HISS gives a substitutional As impurity next to a Cl interstitial in c-silicon (spin state with total moment 0 μB for defect charge +2 and 1 μB for defect charge +1) (remark: one charge is never the lowest (negative U); the pair isn't bound at some charges; such values missed their lab check) a vertical emission energy for radiative electron capture at charge state +2 of 0.39 eV, an E_abs for electron photoemission to the conduction band from q = +1 (vertical) of 0.90 eV, a photon energy of vertical emission on hole capture at charge +1, if radiative of 0.52 eV and a vertical photoionisation energy for hole release from charge state +2 of 1.04 eV.

HISS predicts that O incorporated on the N sublattice next to a Ga vacancy in wurtzite gallium nitride (spin state with total moment 1 μB for defect charge -1 and 0 μB for defect charge -2) (remark: such values missed their lab check) has a vertical emission energy for radiative electron capture at charge state -1 of 1.03 eV, an E_abs for electron photoemission to the conduction band from q = -2 (vertical) of 2.49 eV, a photon energy of vertical emission on hole capture at charge -2, if radiative of 1.57 eV and a vertical photoionisation energy for hole release from charge state -1 of 3.03 eV.

DD-r2SCAN predicts that a vacancy of As next to interstitial H in zinc-blende GaAs (space group F-43m) (net spin 1 μB at charge +1 and 0 μB at charge 0) (remark: one charge is never the lowest (negative U); such values missed their lab check) has a vertical emission energy for radiative electron capture at charge state +1 of 0.23 eV and a vertical photoionisation energy for hole release from charge state +1 of 1.11 eV.

DD-r2SCAN gives As incorporated on the O sublattice in monoclinic zirconia (4-fold Zr-coordinated O site, mean distance 2.21 Å, total magnetic moment 1 μB for q = +4 and 0 μB for q = +3) (remark: it has rearranged away from the named sites; one charge is never the lowest (negative U); the host also self-traps holes; such values missed their lab check) a photon energy of vertical emission on hole capture at charge +3, if radiative of 1.14 eV and a vertical photoionisation energy for hole release from charge state +4 of 2.92 eV.